Formula & Space group & System & Theory & Remark & Result \\
\hline
gaseous TiCl4(NMe3) & - & name: tetrachloro(trimethylamine)titanium & ωB97X-D3(BJ) & - & zero-point vibrational energy (ZPVE) 3.565 eV \\
gas-phase reaction GaCl3(NHMe2) → GaCl3 + HNMe2 & - & - & a collision-limit estimate on r2SCAN-D4//PBE0-D3(BJ) & not checked against measurements & log10 k$_∞$ (s⁻¹), upper bound, 200 °C 1.2; log10 k$_∞$ (s⁻¹), upper bound, 300 °C 4.2; log10 k$_∞$ (s⁻¹), upper bound, 400 °C 6.3 \\
B-Ta2O5 & C2/c & interstitial Pd & HSE06 & a lower state may be missing; less sure for a partly filled d or f shell; the host's gap is unsure; this method missed its lab check & (+1/0) level relative to the valence band maximum 3.01 eV; (+1/0) level's depth below the conduction band minimum 1.75 eV \\
elementary step MoI$_2$* + * → MoI* + I* on Mo(110) & - & - & optB88-vdW//rev-vdW-DF2 & this method puts whole depositions too far uphill; a bond is so stretched that an adsorbate may be little more than its pieces & Δ$_r$E for separately adsorbed species -0.08 eV \\
vacuum-separated ZrO$_2$ (101) slab containing 16 cation planes and constructed from the non-centrosymmetric orthorhombic structure (space group Pca2_1) & - & polar axis c, bare, faces named by its polarization as cut & r2SCAN+rVV10 & not checked against measurements & bulk energy difference ΔE, parent phase minus monoclinic (P21/c) phase 34.8 meV per cation \\
elementary step *AlH(acac) → *AlH + *acac on the Al/Ni termination of NiAl(110) & - & acac: acetylacetonate & optB88-vdW//rev-vdW-DF2 & the same calculation in rev-vdW-DF2 missed its lab check & barrier height from the adsorbed reactant to the transition state 1.32 eV \\
the aqueous cleavage of the Si-C bond of Si(OH)F2-CH3 (a cluster model of a low-k organosilicate) by acid hydrolysis with H3O⁺ & - & 3 further explicit waters, etchant at 1 mol/L, associative path & PBE0-D3(BJ)/SMD//B3LYP-D4 & this method missed its lab check; the change with temperature is unreliable; probably too high, as the hydronium must stay beside the bond & log10 of the Eyring rate constant per bond (s⁻¹) at 80 °C and 1 M etchant -16.2; log10 of the Eyring rate constant per bond (s⁻¹) at 160 °C and 1 M etchant -12.6 \\
amorphous In-Ga-Zn oxide (In:Ga:Zn = 1:3:2) & - & Ga atom (bonded to 4 O; 2.50 Å from the defect) at interstitial H (charge +1; as a hydroxyl; nearest metals Zn at 2.5 Å, In at 2.5 Å, Ga at 2.5 Å, Zn at 2.6 Å and In at 2.7 Å) & HSE06 on r2SCAN geometries & such values missed their lab check; a learned potential made the glass & C_Q(⁷¹Ga) 15.5 MHz \\
tellurium-doped silicon (Fd-3m) with a substitutional dopant concentration of 3.9×10²⁰ cm⁻³ (0.781 at.%) & - & periodic array of neutral dopants, at the undoped r2SCAN lattice, no spin-orbit coupling & r2SCAN & not checked against measurements & cell volume times rms matrix element of the dopant potential between conduction states separated by 0.58 Å⁻¹ and lying 0.04 eV from the band edge 29 eV Å³ \\
gas-phase dissociative ionization e⁻ + GaEt2Cl → GaEtCl + C2H5⁺ + 2 e⁻ & - & - & PBE0-D3(BJ)//ωB97X-D3(BJ) & not checked against measurements & thermochemical threshold E$_{th}$(0 K) 10.98 eV \\
gas-phase oxidative addition MoCp2 + H2O → MoHCp2(OH) & - & - & transition-state theory with Eckart tunneling on ωB97M-V//ωB97X-D3(BJ) & this method missed its lab check on rates; needs a change of spin, so may be far slower; may be far slower at low pressure & log10 of the fraction of collisions leading to reaction at 100 °C (singlet path, high-pressure limit) -13.5; log10 of the fraction of collisions leading to reaction at 200 °C (singlet path, high-pressure limit) -11.8; log10 of the fraction of collisions leading to reaction at 300 °C (singlet path, high-pressure limit) -10.6; log10 of the fraction of collisions leading to reaction at 400 °C (singlet path, high-pressure limit) -9.7 \\
am-In$_2$O$_3$ & - & In atom (neighbours O at 2.11, 2.13, 2.14, 2.14 and 2.25 Å; nearest metal In at 3.18 Å; 2.17 Å from the defect) at an O vacancy (charge +1; the missing O was bonded to 4 In; nearest metals In at 1.9 Å, In at 2.2 Å, In at 2.2 Å, In at 2.7 Å and In at 4.0 Å) & HSE06 on r2SCAN geometries & a learned potential made the glass; it may ionize in a larger cell; this form is never the stable one in HSE06 & s-orbital spin population in the atom's PAW sphere 0.007 electrons; l = 1 projected spin population in the atom's PAW augmentation sphere 0.005 electrons; spin-up minus spin-down d occupation in the atom's PAW sphere 0.003 electrons \\
aqueous-phase scission of the germanium–silicon bond in Ge(SiH$_3$)(OH)$_2$-SiH$_3$ (a molecular model for SiGe) by the NH$_2$O⁻ ion & - & 3 further explicit waters, etchant at 1 mol/L, associative path & ωB97M-V/SMD//B3LYP-D4 & this method missed its lab check & ΔG(separated reactants → product complex) at 25 °C -24.5 kJ mol⁻¹ \\
non-crystalline Ga-Zn oxide of metal composition Ga:Zn = 1:1 & - & O atom (of a hydroxyl; neighbours Ga at 1.85 Å (which has 4 O), Zn at 2.03 Å (4 O), Zn at 2.47 Å (3 O); H at 0.977 Å; 0.98 Å from the defect) at interstitial H (charge -1; as a hydroxyl; nearest metals Ga at 2.5 Å, Ga at 2.5 Å, Zn at 2.5 Å, Zn at 2.6 Å and Zn at 2.8 Å) & LAK ΔSCF on r2SCAN geometries & a learned potential made the glass; metals trap two of the electrons, and in HSE06 such forms are almost never as stable as charge +1; without the cell's charged background, about 0.2 eV higher per unit of positive charge & O 1s XPS binding energy shift vs. the mean over O atoms in the defect-free film 0.98 eV \\
TiN(111), with a full layer of O in the places of the next N, after adsorbing 9.7 F per nm² & - & removal of one surface atom as TiF(g), 0.93 nm² cell & rev-vdW-DF2//r2SCAN+rVV10 & not checked against measurements; a rebuilt layer, which a real surface needn't reach; an upper bound & minimum removal energy over the sites sampled, any ligands coming from the surface 8.10 eV \\
anatase TiO2 with 1 Ga for Ti and 1 P for Ti in 16 formula units & - & lowest arrangement found, stress-free, space group P1, the ideal anatase cell's axes a ≤ b & LDA & not checked against measurements; includes local shifts around the defects & site-averaged Ti polar displacement δ$_a$ 0.007 Å; mean Ti polar displacement ⟨u$_b$⟩ 0.006 Å; mean Ti polar displacement along the c axis 0.013 Å \\
Al3 Li1 & No. 221 & random distribution of aluminum vacancies, 5.8 per 100 lattice sites, or 8% of the Al sites & PBEsol & - & N(E$_F$) 0.35 states/(eV atom) \\
amorphous In-Zn oxide (In:Zn = 2:1) & - & O atom (bonded to 4 In; 2.71 Å from the defect) at an O vacancy holding one H (charge +1; as H on metal; the missing O was bonded to 4 In; nearest metals In at 2.1 Å, In at 2.2 Å, In at 2.6 Å, In at 3.0 Å and In at 3.5 Å) & r2SCAN & not checked against measurements; a learned potential made the glass; without the cell's charged background, about 0.2 eV higher per unit of positive charge; with the core hole its sign may differ & O 1s BE shift (initial state only) vs. mean O BE of the defect-free film -0.33 eV; change in the atom's initial-state O 1s binding energy on introducing the defect 0.15 eV \\
O-site F dopant in amorphous InGaZnO (In/Ga/Zn = 10/1/1) & - & at an O site originally bonded to Ga at 1.84 Å, In at 2.04 Å, In at 2.14 Å, Fermi level at the conduction band minimum, against ½F2 and ½O2 & DD-PBE0 & a learned potential made the glass; not checked against measurements; one site in one model; includes a lasting rearrangement of the glass & energy of formation for charge state -1 0.28 eV \\
h-BN-like bulk GaN (layers kept flat) with 2.08% cation-site Mg and 2.08% anion-site O substitution & - & stress-free, one quasi-random Ga47MgN47O cell & LDA & the same calculation in HSE06 missed its lab check & theoretical VBM–CBM gap (counting any defect levels) 1.67 eV \\
theta-TaN & P-6m2 & Be on Ta's site & r2SCAN & not checked against measurements & minimum principal component of the elastic dipole tensor (positive = expansive) -6.4 eV; middle principal value of the elastic dipole tensor P$_{ij}$ (positive = expands the crystal) -6.4 eV; largest principal value of the elastic dipole tensor (positive for lattice expansion) -5.9 eV \\
polar orthorhombic (space group No. 29) HfO$_2$ with Zr on 50% of cation sites, the dopants arranged to fill adjacent cation planes normal to c in turn & - & stress-free, Hf16Zr16O64 cell, uniform polarization reversal with oxygen crossing the cation planes, through Pbcm & LDA & the same calculation in r2SCAN+rVV10 missed its lab check; real films switch at far lower fields & intrinsic coercive field from the maximum slope of the switching path, forward 16.2 MV/cm; intrinsic coercive field for backward switching, from the steepest slope of the energy path 16.2 MV/cm \\
homogeneous gas reaction Al(CH$_3$)$_3$ + H → Al(CH$_2$)(CH$_3$)$_2$ + H$_2$ (abstraction by H) & - & - & ωB97X-D3(BJ) & - & Hirshfeld charge q(Al) in the first product 0.56 e; H–H bond distance (new bond, second product) 0.76 Å; Mayer bond order of the new H-H bond in the second product 1.00 \\
alpha-Ga2O3 & R-3c & P on Ga's site, charge +2, no free-carrier scattering, 1e20 defects/cm³ & HSE06 (partly with r2SCAN force constants) + T-matrix and Boltzmann transport & the same calculation in r2SCAN missed its lab check on dopants that give free carriers & average inverse relaxation time for phonon-defect scattering at 1.5 THz (mass term only) 0.074 ns⁻¹; average inverse relaxation time for phonon-defect scattering at 2 THz (mass term only) 0.24 ns⁻¹; average inverse relaxation time for phonon-defect scattering at 3 THz (mass term only) 1.4 ns⁻¹; average inverse relaxation time for phonon-defect scattering at 4 THz (mass term only) 7.1 ns⁻¹; average inverse relaxation time for phonon-defect scattering at 6 THz (mass term only) 29 ns⁻¹; average inverse relaxation time for phonon-defect scattering at 8 THz (mass term only) 38 ns⁻¹ \\